Computed values

Formula	Symmetry	Case	Theory	Remark	Result
alpha-Al$_2$O$_3$	R$\bar{3}$c, rhombohedral	Mg$_{\mathrm{Al}}$–Mg$_{\mathrm{Al}}$ complex, charge 0, spin 1, about Ci symmetry, nucleus: O with 4 Al at 1.87 to 2.04 Å, 2.51 Å from the atom with the most spin, mean of 2 alike	r2SCAN on HSE06 geometries	the sign means little, as η is near 1	quadrupole coupling eQVzz/h of ¹⁷O -1.00 MHz
HfO$_2$	Pca2$_1$, orthorhombic	Si$_{\mathrm{Hf}}$–Ti$_{\mathrm{Hf}}$ complex, charge +1, spin 1/2, about C1 symmetry, nucleus: O with 1 Si at 1.83 Å and 2 Hf at 2.47 to 2.58 Å, with the most spin	r2SCAN on HSE06 geometries	a lower, rearranged state exists; the electron may be partly the host's own	quadrupole coupling eQVzz/h of ¹⁷O -10.2 MHz; net spin on the atom (in its Voronoi cell) 0.685 electrons
monoclinic ZrO2	P21/c	Si on Zr's site next to Ti on Zr's site, charge -1, spin 1/2, about C1 symmetry, nucleus: O with 1 Si at 1.65 Å, 1 Ti at 2.03 Å and 1 Zr at 2.10 Å, 2.03 Å from the atom with the most spin	r2SCAN on HSE06 geometries	-	quadrupole coupling eQVzz/h of ¹⁷O 1.81 MHz; net spin on the atom (in its Voronoi cell) 0.004 electrons